Computed values

[r2SCAN meta-GGA] Ge3 O1 Zr5 (space group P6_3/mcm): reflectance (λ = 450 nm) = 47 %, reflectance (λ = 550 nm) = 45 %, reflectance (λ = 633 nm) = 47 %, reflectance (λ = 650 nm) = 47 %
[r2SCAN meta-GGA] Fe2IrSi (space group F-43m): reflectance (λ = 450 nm) = 46 %, reflectance (λ = 550 nm) = 64 %, reflectance (λ = 633 nm) = 62 %, reflectance (λ = 650 nm) = 60 %
[r2SCAN meta-GGA] Be2 Gd2 Ge1 Si1 (space group P-6m2): reflectance (λ = 450 nm) = 42 %, reflectance (λ = 550 nm) = 47 %, reflectance (λ = 633 nm) = 48 %, reflectance (λ = 650 nm) = 48 %
[r2SCAN meta-GGA] Cr8 In1 Ta3 (space group P3m1): reflectance (λ = 450 nm) = 61 %, reflectance (λ = 550 nm) = 61 %, reflectance (λ = 633 nm) = 59 %, reflectance (λ = 650 nm) = 59 %
[r2SCAN meta-GGA] Ag3 Mg2 Zn1 (space group Cmmm): reflectance (λ = 450 nm) = 74 %, reflectance (λ = 550 nm) = 58 %, reflectance (λ = 633 nm) = 63 %, reflectance (λ = 650 nm) = 69 %
[r2SCAN meta-GGA] Co4 Ga3 Ge1 (space group P4/mmm): reflectance (λ = 450 nm) = 43 %, reflectance (λ = 550 nm) = 46 %, reflectance (λ = 633 nm) = 47 %, reflectance (λ = 650 nm) = 47 %
[r2SCAN meta-GGA] Ge1 Ni1 Se1 (space group Pca2_1): reflectance (λ = 450 nm) = 54 %, reflectance (λ = 550 nm) = 58 %, reflectance (λ = 633 nm) = 58 %, reflectance (λ = 650 nm) = 58 %
[r2SCAN meta-GGA] As3 S2 Sn1 Y6 (space group C2/m): reflectance (λ = 450 nm) = 33 %, reflectance (λ = 550 nm) = 29 %, reflectance (λ = 633 nm) = 29 %, reflectance (λ = 650 nm) = 29 %
[r2SCAN meta-GGA] Ca1 Pt2 Zr1 (space group P4/mmm): reflectance (λ = 450 nm) = 46 %, reflectance (λ = 550 nm) = 46 %, reflectance (λ = 633 nm) = 56 %, reflectance (λ = 650 nm) = 58 %
[r2SCAN meta-GGA] Co1 Nb2 Zr1 (space group P2_1/m): reflectance (λ = 450 nm) = 56 %, reflectance (λ = 550 nm) = 62 %, reflectance (λ = 633 nm) = 65 %, reflectance (λ = 650 nm) = 64 %
[r2SCAN meta-GGA] As2 Fe1 Sc6 (space group P-62m): reflectance (λ = 450 nm) = 35 %, reflectance (λ = 550 nm) = 44 %, reflectance (λ = 633 nm) = 46 %, reflectance (λ = 650 nm) = 47 %
[r2SCAN meta-GGA] As3 Ba2 Ge1 Pt4 (space group P-4m2): reflectance (λ = 450 nm) = 36 %, reflectance (λ = 550 nm) = 46 %, reflectance (λ = 633 nm) = 51 %, reflectance (λ = 650 nm) = 51 %
[r2SCAN meta-GGA] In3 Ti1 Zr12 (space group P4/mmm): reflectance (λ = 450 nm) = 55 %, reflectance (λ = 550 nm) = 57 %, reflectance (λ = 633 nm) = 59 %, reflectance (λ = 650 nm) = 60 %
[r2SCAN meta-GGA] Ag3 Al1 Pd12 (space group P4/mmm): reflectance (λ = 450 nm) = 60 %, reflectance (λ = 550 nm) = 63 %, reflectance (λ = 633 nm) = 66 %, reflectance (λ = 650 nm) = 67 %
[r2SCAN meta-GGA] Nb1 Ta1 V1 W1 (space group F-43m): reflectance (λ = 450 nm) = 51 %, reflectance (λ = 550 nm) = 52 %, reflectance (λ = 633 nm) = 52 %, reflectance (λ = 650 nm) = 52 %
[r2SCAN meta-GGA] Ag5 B1 S4 (space group Pmmn): reflectance (λ = 450 nm) = 32 %, reflectance (λ = 550 nm) = 31 %, reflectance (λ = 633 nm) = 28 %, reflectance (λ = 650 nm) = 28 %
[r2SCAN meta-GGA] Ga2 La2 Y1 (space group P4/mbm): reflectance (λ = 450 nm) = 51 %, reflectance (λ = 550 nm) = 47 %, reflectance (λ = 633 nm) = 49 %, reflectance (λ = 650 nm) = 53 %
[r2SCAN meta-GGA] Ti4Ni2O (space group Fd-3m): reflectance (λ = 450 nm) = 53 %, reflectance (λ = 550 nm) = 49 %, reflectance (λ = 633 nm) = 49 %, reflectance (λ = 650 nm) = 49 %
[r2SCAN meta-GGA] Al4 Si2 Y3 (space group P-62m): reflectance (λ = 450 nm) = 59 %, reflectance (λ = 550 nm) = 57 %, reflectance (λ = 633 nm) = 59 %, reflectance (λ = 650 nm) = 60 %
[r2SCAN meta-GGA] LaMg4Ga2 (space group P42/mnm): reflectance (λ = 450 nm) = 61 %, reflectance (λ = 550 nm) = 63 %, reflectance (λ = 633 nm) = 67 %, reflectance (λ = 650 nm) = 67 %
[r2SCAN meta-GGA] Cu2 Ti2 Zn1 (space group I4/mmm): reflectance (λ = 450 nm) = 58 %, reflectance (λ = 550 nm) = 62 %, reflectance (λ = 633 nm) = 64 %, reflectance (λ = 650 nm) = 64 %
[r2SCAN meta-GGA] Sc2RuZn (space group Fm-3m): reflectance (λ = 450 nm) = 47 %, reflectance (λ = 550 nm) = 49 %, reflectance (λ = 633 nm) = 42 %, reflectance (λ = 650 nm) = 40 %
[r2SCAN meta-GGA] Mg1 P1 Zr1 (space group P4/nmm): reflectance (λ = 450 nm) = 44 %, reflectance (λ = 550 nm) = 39 %, reflectance (λ = 633 nm) = 37 %, reflectance (λ = 650 nm) = 36 %
[r2SCAN meta-GGA] Pd3 Sr4 Zn1 (space group Pmm2): reflectance (λ = 450 nm) = 42 %, reflectance (λ = 550 nm) = 50 %, reflectance (λ = 633 nm) = 53 %, reflectance (λ = 650 nm) = 53 %
[r2SCAN meta-GGA] Ga1 Mg1 Ru1 (space group Amm2): reflectance (λ = 450 nm) = 36 %, reflectance (λ = 550 nm) = 49 %, reflectance (λ = 633 nm) = 52 %, reflectance (λ = 650 nm) = 52 %
[r2SCAN meta-GGA] Bi1 Mo1 O8 Sc2 (space group Cmmm): reflectance (λ = 450 nm) = 22 %, reflectance (λ = 550 nm) = 21 %, reflectance (λ = 633 nm) = 18 %, reflectance (λ = 650 nm) = 17 %
[r2SCAN meta-GGA] Ag1 Ir1 Zr4 (space group P4/mmm): reflectance (λ = 450 nm) = 58 %, reflectance (λ = 550 nm) = 58 %, reflectance (λ = 633 nm) = 59 %, reflectance (λ = 650 nm) = 59 %
[r2SCAN meta-GGA] Ir1 Ru2 W1 (space group Cmcm): reflectance (λ = 450 nm) = 62 %, reflectance (λ = 550 nm) = 61 %, reflectance (λ = 633 nm) = 58 %, reflectance (λ = 650 nm) = 58 %
[r2SCAN+rVV10] P1 Si1 Sn1 (space group Cmcm): reflectance (λ = 450 nm) = 49 %, reflectance (λ = 550 nm) = 44 %, reflectance (λ = 633 nm) = 52 %, reflectance (λ = 650 nm) = 54 %
[r2SCAN meta-GGA] Ag2 Ca2 Pd15 (space group R-3m): reflectance (λ = 450 nm) = 53 %, reflectance (λ = 550 nm) = 60 %, reflectance (λ = 633 nm) = 64 %, reflectance (λ = 650 nm) = 64 %
[r2SCAN meta-GGA] Cu4 Ge4 Sc2 Y1 (space group Immm): reflectance (λ = 450 nm) = 50 %, reflectance (λ = 550 nm) = 50 %, reflectance (λ = 633 nm) = 50 %, reflectance (λ = 650 nm) = 50 %
[r2SCAN meta-GGA] Zr2FeRu (space group P4/mmm): reflectance (λ = 450 nm) = 53 %, reflectance (λ = 550 nm) = 52 %, reflectance (λ = 633 nm) = 52 %, reflectance (λ = 650 nm) = 53 %